{"compound": "interstitial F atom close to the interface between SiO2 and Si(001) (model no. 2)", "system": "bonded to 2 Si (charge +1) or 1 Si (charge -1), 1.3 Å into Si from interface 1", "method": "HSE06", "remark": "one site in one model; includes a wider rearrangement of the stack; its rebonding leaves an atom further out short of a bond; the defect moves or rebonds away from this site; its depth differs with its charge; this method missed its lab check", "trap energy E_T − E_V for the +1/-1 transition, referenced to the Si valence band [eV]": 0.56, "thermodynamic transition level (+1/-1), energy below the conduction band minimum of Si [eV]": 0.57, "trap energy E_T − E_V for the +1/-1 transition, with respect to the a-SiO2 valence band [eV]": 4.32, "E_C − E_t (+1/-1, a-SiO2) [eV]": 3.15}